Simulation summary

formula  system  theory  remark  0 K thermochemical threshold energy [eV]
the gas-phase dissociative electron attachment e⁻ + Hthd → (CH3)3CCCHC(O)C(CH3)3 + OH⁻  parent molecule: 2,2,6,6-tetramethyl-3,5-heptanedione (enol)  ωB97M-V//ωB97X-D3(BJ)  not checked against measurements  3.48
gas-phase electron-impact dissociative ionization FeF(CO)<sub>3</sub> + e⁻ → CO⁺ + FeF(CO)<sub>2</sub> + 2e⁻  -  r²SCAN-D4//ωB97X-D3(BJ)  not checked against measurements; a ground state's spin is unsure  14.94
gas-phase dissociative ionization e⁻ + NEtMe → MeN=CH2 + CH3⁺ + 2 e⁻  parent molecule: ethylmethylaminyl radical  CCSD(T)//ωB97X-D3(BJ)  not checked against measurements  10.75
gas-phase ion-pair formation e⁻ + MoO2(NMe2) → MoO2⁻ + NMe2⁺ + e⁻  -  B2GP-PLYP-D3(BJ)//ωB97X-D3(BJ)  not checked against measurements; a ground state's spin is unsure; the ion is taken intact, though it has a lower isomer  10.95
gas-phase dissociative electron attachment e⁻ + C6H5Br → Ph + Br⁻  parent molecule: bromobenzene  ωB97M-V//ωB97X-D3(BJ)  not checked against measurements  0.24
gas-phase dissociative electron attachment e⁻ + GaMeF → GaMe + F⁻  -  ωB97M-V//ωB97X-D3(BJ)  not checked against measurements  0.64
gas-phase dissociative electron attachment e⁻ + GeHMe2Cl → GeMe2Cl⁻ + H  -  ωB97M-V//ωB97X-D3(BJ)  not checked against measurements  1.46
gas-phase dissociative ionization e⁻ + Ta(O)Me3 → TaMe3 + O⁺ + 2 e⁻  -  CCSD(T)//ωB97X-D3(BJ)  not checked against measurements; a ground state's spin is unsure  22.22
gas-phase electron-impact dissociative ionization CoF<sub>2</sub>(NH<sub>2</sub>) + e⁻ → NH<sub>2</sub>⁺ + CoF<sub>2</sub> + 2e⁻  -  PBE0-D3(BJ)//ωB97X-D3(BJ)  not checked against measurements  12.75
gas-phase dissociative ionization e⁻ + GeH3(iPr) → GeH3⁺ + iPr + 2 e⁻  -  CCSD(T)//ωB97X-D3(BJ)  not checked against measurements  11.05
gas-phase ion-pair formation e⁻ + phenol → Ph⁺ + OH⁻ + e⁻  -  B2GP-PLYP-D3(BJ)//ωB97X-D3(BJ)  not checked against measurements  11.13
gas-phase dissociative ionization e⁻ + SiMe2Cl2 → SiMeCl2⁺ + CH3 + 2 e⁻  -  B2GP-PLYP-D3(BJ)//ωB97X-D3(BJ)  not checked against measurements  11.13